Calculations on a sheet of Mo2S2SeTe (Cm) (2 layers) with r2SCAN+D3(BJ) yield a direction-averaged hole mass mh (harmonic mean) of 1.863 m₀.

With rev-vdW-DF2, we obtain for a sheet of 1T-HfS2 (P-3m1) (3 layers) a direction-averaged hole mass mh (harmonic mean) of 0.269 m₀.

With WC, we obtain for MgCdZn4O6 (C2/m) a direction-averaged hole mass mh (harmonic mean) of 0.997 m₀.

With MS0, we obtain for Sb6STe8 (Cm) a direction-averaged hole mass mh (harmonic mean) of 0.186 m₀.